DFT results

α-In2Se3-type monolayer of In2Se3 in its polar form, the polar form is taken with its fourfold metal below and sixfold above, in an applied vertical field D/ε0, positive upward, atoms held fixed, steps are vacuum above minus below, without the applied field's own drop
functional: LDA
remark: not checked against measurements
electrostatic potential step at -2 V/nm: -2959.0 mV
electrostatic potential step at -1 V/nm: -2111.5 mV
electrostatic potential step at -0.4 V/nm: -1602.6 mV
electrostatic potential step at 0 V/nm: -1263.5 mV
electrostatic potential step at 0.4 V/nm: -924.2 mV
electrostatic potential step at 1 V/nm: -415.0 mV

CaIn [I4/mmm], r2SCAN lattice parameters and atomic positions
functional: LAK + Boltzmann transport with a constant relaxation time
remark: the same calculation in r2SCAN missed its lab check on Hall coefficients for a constant mean free path; a component's sign depends on the scattering that is assumed; so anisotropic that a polycrystal's value can lie far from the mean
ordinary weak-field Hall coefficient at 295 K (negative if electron-like) (field along a): 0.405 ×10⁻¹⁰ m³/C
ordinary weak-field Hall coefficient at 295 K (negative if electron-like) (field along c): -0.277 ×10⁻¹⁰ m³/C
ordinary weak-field Hall coefficient at 295 K (negative if electron-like) (averaged over directions): 0.178 ×10⁻¹⁰ m³/C

OH⁻-mediated Si–O bond scission in the SiO2 model cluster SiF3-OSi(OH)F2 in water, with 3 extra explicit water molecules and 1 M etchant, via an associative route
functional: ωB97M-V/SMD//B3LYP-D4
remark: this method missed its lab check; the change with temperature is unreliable
Gibbs energy barrier at 80 °C (largest rise from the reactants or any minimum reached first): 63.4 kJ/mol
log10 of the Eyring rate per bond in s⁻¹ (80 °C, 1 mol/L of etchant): 3.5

zincblende GaN containing substitutional Zn (2.08 at.%, cation basis) and O (2.08 at.%, anion basis), cell and ions relaxed to zero stress, single Ga47ZnN47O SQS cell
functional: r2SCAN
remark: not checked against measurements
lattice constant a: 4.501 Å

Al [Fm-3m], isolated 1.79 nm thick (100) slab, 9-atomic-layer film with current flowing along [001] at 300 K
functional: PBEsol on rescaled r2SCAN geometries
remark: not checked against measurements
ballistic conductance per width (Fermi level shifted by -0.2 eV): 32.1 G₀/nm
ballistic conductance per width (Fermi level shifted by -0.1 eV): 32.6 G₀/nm
ballistic conductance per width (Fermi level shifted by +0.1 eV): 34.8 G₀/nm
ballistic conductance per width (Fermi level shifted by +0.2 eV): 35.6 G₀/nm

theta-Al2O3 [C2/m], Al vacancy (V_Al), charge +1, spin 1, on the Al site with 4 O at a mean 1.77 Å, about C1 symmetry, nucleus: O with 4 Al at 1.80 to 2.04 Å, 2.63 Å from the atom with the most spin
functional: HSE06
remark: the state is in doubt
net p spin on the atom (in its PAW sphere): 0.026 electrons

IrAl [Pm-3m], isolated [100] nanowire with a diameter of 0.96 nm, made, 16 atoms/cell, cell formula Al8Ir8
functional: PBEsol + non-self-consistent spin-orbit coupling on rescaled r2SCAN geometries
density of states at the Fermi level: 0.408 states/(eV atom)

zinc-blende ZnSe [F-43m], As at the Zn position (As_Zn)
functional: r2SCAN
distance from the As atom to its nearest neighbour, Zn (charge -1): 2.46 Å
displacement of the As atom from the lattice site (charge -1): 0.90 Å

OH-terminated amorphous SiO2 (4.1 OH nm⁻²), full inhibitor layer of CF3C2H4SH (bound by CF3C2H4SH + OH* → C3H4SF3* + H2O), 3.4 molecules per nm² in a 1.45 nm² surface cell
functional: r2SCAN+rVV10
remark: one patch of a glass that a learned potential made; the full layer is unfavourable at 200 °C and 100 Pa; the slab has a lower form; this layer may not form
mean length of the S-Si bonds to the surface: 2.11 Å
mean Bader charge of a molecule's largest adsorbed fragment: -0.70 e
change in the cell's dipole moment from the uninhibited surface (positive if its positive end points outward): -0.30 e Å

Mo substituting for Ni in amorphous Ni55W45, mean across local environments, one per site
functional: r2SCAN
remark: a learned potential made the glass
Bader charge of Mo: 0.31 e
Bader volume of Mo: 13.8 Å³
magnetic moment of Mo: 0.0 μB
distance from Mo to its nearest atom: 2.43 Å

Si-doped polar orthorhombic Hf0.5Zr0.5O2 (Pca2₁) with Si on 9.38% of cation sites, zero stress, single Zr15Hf14Si3O64 SQS, single domain, axis 1 ∥ long axis, axis 3 ∥ P (fluorite reference)
functional: r2SCAN+rVV10
remark: functionals disagree widely
clamped-ion piezoelectric constant e33: 0.50 C/m²
internal-strain part of the piezoelectric constant e33: -3.82 C/m²

the reaction Rh(EtCp)* → Rh* + (EtCp)* on Rh(211)
functional: harmonic transition-state theory on r2SCAN+rVV10//rev-vdW-DF2
remark: the same calculation in rev-vdW-DF2 missed its lab check on barriers; an earlier saddle may be higher; the slab's lower magnetic state isn't used
log10 of the forward rate constant in s⁻¹ (200 °C): 6.2
log10 of the forward rate constant in s⁻¹ (300 °C): 7.3
log10 of the forward rate constant in s⁻¹ (400 °C): 8.1
log10 of the backward rate constant in s⁻¹ (300 °C, per site at unit coverages): 8.5